Computed values

When the (100) surface of Cu2InGaSe2Te2 [C2] (5.9 Å film) is calculated with HSE06 hybrid DFT, the ionization energy is 5.2 eV.
When a nanosheet of AlIn₂Se₃ [P1] (1 ML) is calculated with rev-vdW-DF2, the ionization energy is 6.2 eV.
We ran sX-LDA on the (11-20) surface of Cs3RbK2Sb2 [P3m1] (12.3 Å film) (remark: doubtful) and found that its ionization energy is 2.4 eV.
We ran DFT-LDA on a nanosheet of W₂MoS₄Te₂ (remark: doubtful) and found that its ionization energy is 5.0 eV.
We ran DFT (PBEsol) on the (010) surface of In2B2PAs3 [Cm] (7.5 Å film) and found that its ionization energy is 4.4 eV.
When the (010) surface plane of K₂Sn₃Te₅ [C2/m] (9.0 Å thin film) is calculated with HISS, the ionization energy is 4.9 eV.
When a phosphorus atom occupying a carbon lattice site in a sheet of CoC₄N₂H₄Cl₂ (1 out of 8) is calculated with r2SCAN meta-GGA (remark: doubtful: the run may have ended in a false, metastable or unconverged electronic or spin state), the ionization energy is 5.2 eV.
We ran HSE06 hybrid DFT on the (001) surface plane of TiTaO₄ [P2₁/c] (10.1 Å thin film) and found that its ionization energy is 5.4 eV.
When the (010) surface plane of Ag₂HgSiSeTe₃ [Cm] (8.8 Å thin film) is calculated with r2SCAN meta-GGA, the ionization energy is 5.6 eV.
When the (112̄0) surface plane of B4 MgS (6.0 Å thin film) is calculated with r2SCAN meta-GGA, the ionization energy is 6.4 eV.
We ran r2SCAN+D3(BJ) on a nanosheet of ordered Sn₀.₅Ge₀.₅Se₂ [P2₁/m] (2 layers thick) and found that its ionization energy is 6.1 eV.
We ran SCAN+rVV10 on the (100) surface plane of ordered AlP₀.₈Sb₀.₂ [I4̄] (13.3 Å thin film) and found that its ionization energy is 5.1 eV.